First-principles data

## tetragonal CuCsF₃ [I4/mcm]
r2SCAN+rVV10 results
maximum magnetic moment on an individual atom: 0.71 μB
μ_0M_s: 0.00 T
lowest energy among non-FM spin configurations, referenced to FM: -72 meV per magnetic atom

## Ba2CoNbO6 [I4/mmm]
r2SCAN+U results
maximum magnetic moment on an individual atom: 2.97 μB
μ_0M_s: 0.00 T
lowest energy among non-FM spin configurations, referenced to FM: -29 meV per magnetic atom

## Mn3O2S [Cc]
PBE results
maximum magnetic moment on an individual atom: 3.64 μB
μ_0M_s: 0.00 T
lowest energy among non-FM spin configurations, referenced to FM: -392.5 meV per magnetic atom

## rhombohedral RuTiMn₂O₆ [R3]
r2SCAN results
maximum magnetic moment on an individual atom: 3.81 μB
μ_0M_s: 0.88 T
magnitude of the spin polarisation P at the Fermi energy: 100 %
lowest energy among non-FM spin configurations, referenced to FM: 36 meV per magnetic atom

## cubic SnGaV₆ [Pm3̄]
PBE results
maximum magnetic moment on an individual atom: 0.23 μB
μ_0M_s: 0.19 T
magnitude of the spin polarisation P at the Fermi energy: 34 %
lowest energy among non-FM spin configurations, referenced to FM: 5 meV per magnetic atom

## Fe8Co7Cu [Pm-3m]
r2SCAN results
maximum magnetic moment on an individual atom: 3.07 μB
μ_0M_s: 2.32 T
magnitude of the spin polarisation P at the Fermi energy: 18 %
lowest energy among non-FM spin configurations, referenced to FM: 227 meV per magnetic atom

## Ni2TaSe3 [P21/m]
r2SCAN+rVV10 results
remark: the magnetic order is undecided
maximum magnetic moment on an individual atom: 0.23 μB
μ_0M_s: 0.00 T
magnitude of the spin polarisation P at the Fermi energy: 0.0 %
lowest energy among non-FM spin configurations, referenced to FM: -2 meV per magnetic atom

## CaMnO2 [I41/amd]
HSE06 results
maximum magnetic moment on an individual atom: 4.20 μB
μ_0M_s: 0.00 T
lowest energy among non-FM spin configurations, referenced to FM: -35 meV per magnetic atom